Computed values

Calculations on HfNiGe [P63mc] with PET-OMat-S (machine-learned potential) yield a volume of 15.7 Å³ per atom.

Calculations on Ca₃SrN₄H₂ [P1, #1] with PET-OMat-S (machine-learned potential) yield a volume of 15.8 Å³ per atom.

Calculations on Al₃ZnNi₄ [P4/mmm, #123] with TPSS (remark: doubtful: it includes the strain energy of another functional's geometry) yield a formation energy of -0.57 eV per atom.

With SOGGA, we obtain for ZrTiSr₂O₆ [C2/m, #12] a formation energy of -3.27 eV per atom.